Relaxed structures from a DFT study of interstitial Li at the P core of the 30° Shockley partial in InP (F-43m)

They can include metastable forms and reference structures, such as a clean host or a free molecule. Learned potentials proposed many of the starting structures, and made any amorphous part.

The host after the guest has left (288 In and 288 P atoms), relaxed in r2SCAN:
576
Lattice="22.3452 -20.4671 0.9988 21.172 20.4671 -0.9253 0 0 16.707" pbc="T T T"
P 13.007 9.769 -0.411
P 27.523 9.783 -0.254
In 15.43 10.617 -0.288
In 29.92 10.65 -0.343
P 15.461 13.188 -0.268
P 17.897 6.377 -0.238
P 25.151 6.376 -0.193
In 20.312 7.222 -0.195
In 27.548 7.236 -0.243
P 20.289 9.779 -0.213
In 22.702 10.63 -0.203
P 22.708 13.185 -0.167
In 17.888 14.031 -0.185
In 25.118 14.044 -0.195
In 25.215 3.825 -0.123
P 17.948 16.592 -0.098
P 25.144 16.594 -0.11
In 20.373 17.462 -0.067
In 22.978 0.415 0.023
In 13.551 -3.032 0.258
In 27.979 -3.004 0.254
P 30.528 -7.245 0.395
P 32.979 -3.769 0.4
In 11.192 -6.565 0.473
In 32.948 -6.36 0.492
P 11.236 -4.061 0.487
P 8.749 -7.283 0.623
In 6.374 -2.992 0.757
In 35.422 -2.939 0.832
P 6.421 -0.444 0.974
In 4.083 0.449 1.018
P 42.877 -0.443 1.082
In 40.503 0.431 1.133
P 35.592 -0.389 1.214
P 4.408 2.993 1.25
In 6.881 3.781 1.335
P 6.928 6.355 1.429
In 35.928 3.904 1.512
P 9.988 -0.66 1.626
P 35.976 6.445 1.564
In 9.366 7.175 1.603
P 11.898 2.898 1.698
P 33.523 3.13 1.697
In 31.14 7.304 1.716
P 31.139 9.836 1.732
In 11.796 10.646 1.659
In 14.303 3.803 1.825
P 14.248 6.368 1.751
P 28.764 6.39 1.838
In 16.667 7.216 1.839
P 16.656 9.779 1.809
In 26.32 10.641 1.842
P 19.199 2.976 1.941
In 28.812 3.838 1.92
P 21.535 6.378 1.9
In 23.941 7.229 1.896
P 23.914 9.783 1.882
In 19.076 10.625 1.872
P 19.093 13.185 1.905
P 26.321 13.189 1.877
In 21.51 14.041 1.928
P 31.263 -0.462 2.032
P 26.426 2.966 1.972
In 21.602 3.823 1.967
P 21.555 16.597 2.014
In 23.969 17.469 1.993
P 17.002 -0.435 2.116
P 24.174 -0.447 2.132
In 12.277 0.37 2.059
In 19.382 0.426 2.104
In 26.559 0.415 2.113
In 21.927 -16.614 2.241
P 19.511 -17.482 2.279
P 22.001 -14.058 2.326
In 24.422 -13.21 2.339
In 21.996 -6.394 2.337
P 21.931 -3.84 2.264
In 17.121 -2.985 2.269
In 24.338 -3 2.276
In 33.502 0.665 2.324
In 17.21 -13.181 2.391
P 24.443 -10.65 2.366
P 17.206 -10.633 2.424
In 19.616 -9.789 2.37
In 26.868 -9.821 2.42
P 26.855 -7.258 2.385
P 19.587 -7.236 2.355
In 14.772 -6.407 2.42
P 14.742 -3.862 2.357
P 29.228 -3.854 2.366
In 31.64 -2.974 2.414
In 12.395 -9.843 2.548
In 29.275 -6.417 2.462
In 9.999 -3.109 2.493
P 31.729 -10.706 2.554
P 12.394 -7.316 2.569
P 34.165 -7.237 2.603
In 7.554 -6.413 2.725
In 36.598 -6.415 2.812
P 7.575 -3.872 2.802
P 36.659 -3.848 2.897
In 39.109 -3.017 3.002
In 7.887 0.337 2.983
P 2.893 -0.44 3.076
In 0.532 0.439 3.127
P 39.351 -0.464 3.221
In 36.973 0.38 3.297
P 8.157 2.889 3.406
P 37.098 2.957 3.551
In 10.613 3.7 3.742
P 10.59 6.296 3.71
In 34.778 7.304 3.666
In 32.38 4.004 3.817
P 32.353 6.526 3.801
In 13.003 7.197 3.821
P 13.011 9.777 3.765
In 29.926 10.671 3.833
P 15.553 2.973 3.948
P 17.9 6.382 3.94
In 27.554 7.246 3.929
P 27.529 9.795 3.923
In 15.436 10.622 3.889
P 15.465 13.191 3.908
P 30.046 2.971 3.984
In 17.962 3.823 4.012
P 25.156 6.379 3.985
In 20.314 7.225 3.982
P 20.294 9.783 3.963
In 22.707 10.636 3.972
P 22.717 13.192 4.007
In 17.892 14.033 3.998
In 25.128 14.055 3.976
P 22.819 2.969 4.07
In 25.215 3.826 4.053
P 17.955 16.593 4.092
P 25.171 16.606 4.053
In 20.382 17.463 4.12
P 27.75 -0.457 4.224
P 13.381 -0.446 4.221
P 20.571 -0.432 4.218
In 15.755 0.422 4.17
In 22.965 0.418 4.21
In 30.129 0.397 4.163
P 23.12 -17.474 4.32
In 25.554 -16.616 4.337
In 20.713 -2.984 4.344
In 18.32 -16.62 4.38
P 25.629 -14.056 4.426
In 20.807 -13.206 4.423
P 23.213 -7.245 4.431
In 18.375 -6.381 4.443
P 25.568 -3.852 4.381
P 18.313 -3.83 4.376
In 13.505 -2.995 4.418
In 27.979 -3.005 4.428
P 18.395 -14.063 4.462
In 28.067 -13.239 4.506
P 28.095 -10.667 4.515
P 20.819 -10.648 4.454
In 16.002 -9.776 4.521
In 23.234 -9.803 4.454
P 15.972 -7.23 4.517
In 25.63 -6.41 4.461
P 13.598 -10.626 4.64
In 30.522 -9.822 4.623
P 30.534 -7.24 4.565
In 11.166 -6.425 4.631
P 11.142 -3.895 4.618
P 32.988 -3.743 4.55
In 32.951 -6.338 4.659
P 8.755 -7.258 4.796
In 6.405 -2.965 4.916
In 35.457 -2.99 4.994
P 6.523 -0.416 5.045
In 4.157 0.433 5.133
In 33.597 0.66 5.138
P 42.897 -0.445 5.297
In 40.52 0.426 5.342
P 35.835 -0.479 5.429
P 4.428 2.985 5.41
In 6.904 3.762 5.485
In 35.964 3.917 5.649
P 6.937 6.344 5.589
P 35.991 6.455 5.727
P 9.803 -0.577 5.835
In 9.37 7.178 5.772
In 11.797 10.649 5.833
P 11.889 2.916 5.889
P 33.58 3.107 5.868
P 14.249 6.373 5.93
In 31.143 7.326 5.903
P 31.136 9.861 5.918
In 14.291 3.805 6.009
In 28.818 3.847 6.045
P 28.768 6.401 6.012
In 16.668 7.22 6.016
P 16.66 9.784 5.988
In 19.081 10.629 6.05
In 26.319 10.644 6.018
P 19.189 2.976 6.122
P 26.433 2.973 6.146
In 21.595 3.822 6.145
P 21.532 6.378 6.078
In 23.938 7.23 6.071
P 23.913 9.784 6.058
P 19.105 13.189 6.084
P 26.317 13.192 6.053
In 21.524 14.047 6.104
P 31.499 -0.38 6.243
P 21.585 16.605 6.191
In 24.008 17.478 6.165
P 16.93 -0.422 6.304
P 24.179 -0.443 6.313
In 12.066 0.364 6.279
In 19.33 0.424 6.284
In 26.564 0.421 6.298
In 21.935 -16.617 6.418
P 21.933 -3.836 6.442
In 17.08 -2.973 6.45
P 19.518 -17.483 6.451
P 22.008 -14.059 6.504
In 24.429 -13.208 6.517
P 24.453 -10.647 6.543
In 19.622 -9.783 6.546
P 19.59 -7.232 6.53
In 21.999 -6.391 6.513
P 14.685 -3.821 6.537
P 29.264 -3.827 6.533
In 24.341 -2.996 6.453
In 17.223 -13.172 6.56
P 17.213 -10.626 6.598
In 26.877 -9.81 6.592
P 26.871 -7.245 6.558
In 14.746 -6.37 6.599
In 29.293 -6.398 6.632
In 31.677 -2.923 6.57
P 31.731 -10.703 6.728
In 12.371 -9.757 6.724
P 12.341 -7.212 6.749
In 9.93 -2.935 6.695
P 34.165 -7.233 6.773
In 7.547 -6.408 6.897
In 36.603 -6.433 6.996
P 7.562 -3.876 6.972
P 36.664 -3.868 7.086
In 7.892 0.387 7.149
In 39.107 -3.014 7.187
P 3.002 -0.43 7.249
In 0.615 0.431 7.311
P 39.349 -0.46 7.434
In 36.997 0.462 7.487
P 8.127 2.934 7.599
P 37.123 3.008 7.72
In 34.777 7.313 7.816
In 10.586 3.727 7.912
In 32.361 3.949 7.931
P 10.587 6.317 7.891
P 13.013 9.781 7.941
P 32.368 6.482 7.967
In 13.004 7.2 8
In 29.925 10.69 8.017
P 15.536 2.973 8.131
P 17.894 6.379 8.119
In 27.552 7.252 8.1
P 20.294 9.784 8.141
P 27.529 9.802 8.1
In 15.439 10.619 8.07
In 22.707 10.64 8.149
P 15.471 13.188 8.093
P 22.818 2.971 8.244
P 30.019 3.008 8.153
In 17.949 3.819 8.193
In 25.214 3.832 8.221
P 25.154 6.384 8.161
In 20.309 7.225 8.159
P 22.724 13.196 8.187
In 17.899 14.033 8.175
In 25.137 14.062 8.156
P 25.187 16.616 8.24
In 30.194 0.464 8.271
P 17.966 16.595 8.268
In 20.398 17.461 8.293
P 13.267 -0.427 8.436
P 20.561 -0.432 8.379
P 27.824 -0.443 8.384
In 15.67 0.422 8.373
In 22.956 0.418 8.38
P 23.139 -17.476 8.494
In 25.574 -16.626 8.501
P 18.3 -3.828 8.54
In 20.702 -2.984 8.514
In 18.36 -16.605 8.557
P 18.407 -14.051 8.635
P 25.638 -14.063 8.6
In 20.82 -13.198 8.599
P 20.829 -10.642 8.628
In 23.244 -9.797 8.628
P 23.225 -7.239 8.604
In 18.368 -6.38 8.612
In 25.642 -6.402 8.634
P 25.589 -3.841 8.552
In 13.454 -2.97 8.621
In 28.005 -2.998 8.592
In 28.073 -13.236 8.664
P 28.096 -10.664 8.686
In 15.998 -9.771 8.687
P 15.963 -7.225 8.679
P 30.531 -7.241 8.741
P 32.971 -3.761 8.723
P 13.589 -10.613 8.788
In 30.523 -9.823 8.798
In 32.95 -6.358 8.835
In 11.119 -6.322 8.839
P 11.051 -3.766 8.851
P 8.74 -7.239 8.981
In 6.434 -2.986 9.097
In 35.421 -3.026 9.156
P 6.658 -0.431 9.25
In 4.26 0.43 9.333
P 35.719 -0.459 9.528
P 42.927 -0.446 9.464
In 40.55 0.431 9.521
P 4.435 2.989 9.591
In 6.884 3.819 9.661
In 35.996 3.938 9.818
P 6.931 6.386 9.767
In 33.557 0.678 9.933
P 35.986 6.466 9.886
P 33.573 3.159 10.043
In 9.371 7.189 9.957
In 11.8 10.649 10.012
P 11.854 2.903 10.061
P 14.24 6.361 10.11
In 31.151 7.306 10.063
P 31.139 9.843 10.086
In 14.268 3.788 10.192
In 28.798 3.862 10.228
P 28.767 6.409 10.186
In 16.659 7.212 10.196
In 23.934 7.233 10.246
P 16.657 9.777 10.169
P 23.912 9.786 10.235
In 19.077 10.626 10.227
In 26.318 10.647 10.195
P 26.32 13.196 10.237
P 19.185 2.974 10.297
P 26.426 2.971 10.316
In 21.59 3.822 10.319
P 21.529 6.378 10.253
P 19.104 13.188 10.263
In 21.523 14.046 10.282
In 24.008 17.479 10.347
P 31.395 -0.435 10.446
In 19.327 0.421 10.444
In 26.59 0.422 10.449
P 21.586 16.604 10.372
P 16.932 -0.429 10.46
P 24.2 -0.442 10.468
In 12.024 0.362 10.546
P 19.535 -17.479 10.634
In 21.954 -16.617 10.594
P 21.94 -3.835 10.605
In 17.071 -2.979 10.618
In 24.348 -2.995 10.621
P 22.015 -14.059 10.68
In 17.228 -13.17 10.73
In 24.437 -13.21 10.69
P 24.454 -10.649 10.719
In 19.624 -9.783 10.716
P 19.593 -7.232 10.695
P 26.869 -7.247 10.735
In 22.003 -6.39 10.683
P 14.677 -3.832 10.705
P 29.257 -3.834 10.715
P 17.213 -10.626 10.762
In 26.879 -9.814 10.767
In 14.744 -6.378 10.769
In 29.291 -6.407 10.812
In 31.684 -2.998 10.773
P 31.731 -10.694 10.908
In 12.37 -9.763 10.88
P 12.338 -7.218 10.9
P 34.166 -7.233 10.952
In 7.551 -6.402 11.092
In 9.944 -2.929 11.05
In 36.601 -6.423 11.171
P 7.568 -3.865 11.179
P 36.651 -3.848 11.257
In 39.102 -3.017 11.354
P 3.019 -0.428 11.414
In 7.841 0.415 11.398
In 0.626 0.43 11.481
P 39.293 -0.452 11.577
In 36.942 0.478 11.646
P 8.082 2.967 11.767
P 10.082 -0.547 11.852
P 37.11 3.017 11.899
In 34.784 7.294 11.991
In 10.553 3.705 12.087
P 10.58 6.302 12.071
P 32.367 6.48 12.142
P 13.01 9.774 12.12
In 32.327 3.957 12.15
In 12.995 7.19 12.179
In 15.432 10.622 12.247
In 29.925 10.666 12.188
P 15.541 2.954 12.306
P 29.995 3.006 12.333
P 17.893 6.375 12.297
P 25.15 6.382 12.334
In 20.308 7.222 12.336
In 27.546 7.25 12.277
P 20.291 9.779 12.318
P 27.526 9.796 12.275
In 22.704 10.634 12.327
P 15.462 13.195 12.27
In 17.891 14.035 12.349
In 25.128 14.055 12.337
P 22.816 2.968 12.414
In 17.948 3.817 12.37
In 25.207 3.831 12.395
P 22.717 13.19 12.365
P 17.951 16.599 12.442
P 25.173 16.609 12.426
P 20.578 -0.436 12.53
In 22.967 0.416 12.532
In 30.145 0.472 12.508
In 20.383 17.465 12.465
P 27.792 -0.454 12.563
P 13.387 -0.448 12.645
In 15.758 0.403 12.573
P 23.14 -17.478 12.678
In 18.36 -16.604 12.732
In 25.572 -16.626 12.684
P 18.313 -3.837 12.698
P 25.581 -3.846 12.728
In 20.711 -2.987 12.68
P 18.4 -14.05 12.811
P 25.636 -14.064 12.779
In 20.817 -13.2 12.772
P 20.824 -10.643 12.803
In 23.24 -9.8 12.803
P 15.972 -7.242 12.839
P 23.22 -7.241 12.779
In 18.374 -6.388 12.78
In 25.638 -6.408 12.812
In 13.495 -2.988 12.821
In 27.998 -3.009 12.779
In 28.067 -13.228 12.851
P 28.092 -10.659 12.869
P 13.595 -10.638 12.938
In 16.002 -9.786 12.857
P 30.527 -7.241 12.923
P 32.971 -3.772 12.923
In 30.521 -9.823 12.979
In 11.164 -6.43 13.045
In 32.949 -6.37 13.02
P 11.131 -3.903 13.094
P 8.751 -7.265 13.159
In 6.412 -2.978 13.29
In 35.42 -3.013 13.345
P 6.557 -0.423 13.469
In 4.183 0.434 13.547
P 42.884 -0.439 13.613
P 35.686 -0.443 13.709
In 40.497 0.433 13.683
P 4.416 2.99 13.781
In 6.867 3.817 13.851
In 35.985 3.931 14.018
P 6.924 6.383 13.953
P 35.978 6.461 14.072
In 9.366 7.183 14.133
In 33.529 0.679 14.227
P 11.827 2.856 14.235
P 33.558 3.161 14.239
In 31.141 7.296 14.246
In 11.797 10.645 14.19
P 14.228 6.333 14.285
P 16.649 9.767 14.342
P 31.139 9.828 14.26
In 14.257 3.753 14.362
In 28.78 3.86 14.425
P 21.533 6.377 14.429
P 28.757 6.404 14.361
In 16.649 7.198 14.371
In 23.938 7.227 14.425
P 23.909 9.779 14.412
In 19.07 10.617 14.402
In 26.314 10.632 14.373
P 19.094 13.18 14.434
P 26.309 13.179 14.414
P 19.201 2.974 14.469
P 26.409 2.967 14.49
In 21.603 3.823 14.496
In 21.512 14.04 14.457
P 21.563 16.598 14.543
In 23.98 17.473 14.524
P 17.034 -0.445 14.633
P 24.166 -0.449 14.639
P 31.362 -0.45 14.631
In 19.403 0.424 14.622
In 26.546 0.416 14.625
In 12.032 0.313 14.709
P 19.517 -17.48 14.814
In 21.94 -16.617 14.771
P 21.932 -3.84 14.781
In 17.12 -2.994 14.794
In 24.34 -3.001 14.798
P 22.005 -14.059 14.856
In 17.22 -13.175 14.912
In 24.429 -13.211 14.866
P 17.207 -10.63 14.941
P 24.448 -10.65 14.896
In 19.618 -9.787 14.893
P 26.863 -7.25 14.916
P 19.587 -7.235 14.872
In 14.776 -6.416 14.945
In 21.997 -6.394 14.86
P 14.741 -3.874 14.872
P 29.246 -3.838 14.901
In 26.873 -9.817 14.951
In 29.284 -6.411 14.996
In 31.675 -3.008 14.974
P 31.729 -10.7 15.087
In 12.395 -9.854 15.057
P 12.398 -7.329 15.071
P 34.163 -7.238 15.135
In 9.955 -3.119 15.242
In 7.541 -6.437 15.262
In 36.593 -6.411 15.351
P 7.538 -3.9 15.359
P 36.636 -3.836 15.448
In 39.087 -3.009 15.532
P 2.937 -0.434 15.597
In 0.564 0.435 15.644
In 7.653 0.405 15.635
P 39.261 -0.445 15.751
In 36.894 0.466 15.883
P 8.085 2.937 15.947
P 9.924 -0.655 16.076
P 37.092 3.014 16.096
P 10.577 6.29 16.246
In 34.778 7.273 16.194
In 10.568 3.693 16.273
P 32.354 6.48 16.32
In 32.32 3.952 16.362
In 12.994 7.186 16.351
P 15.557 2.958 16.474
P 29.981 2.998 16.505
In 17.964 3.82 16.539
P 22.822 2.967 16.597
P 13.492 -0.491 16.715
P 27.738 -0.456 16.725
P 20.591 -0.437 16.734
In 15.832 0.414 16.697
In 30.095 0.458 16.678
P 23.124 -17.476 16.854
In 18.336 -16.606 16.915
In 25.555 -16.617 16.867
P 25.566 -3.851 16.907
P 18.326 -3.842 16.892
In 20.722 -2.989 16.866
P 18.391 -14.051 16.993
P 25.628 -14.058 16.958
In 20.807 -13.201 16.951
In 28.065 -13.238 17.04
P 28.091 -10.667 17.05
P 20.816 -10.644 16.982
In 16.002 -9.796 17.045
In 23.233 -9.802 16.981
P 15.982 -7.251 17.034
P 23.21 -7.244 16.958
In 18.382 -6.392 16.967
In 25.628 -6.41 16.991
P 13.601 -10.66 17.145
In 30.519 -9.826 17.157
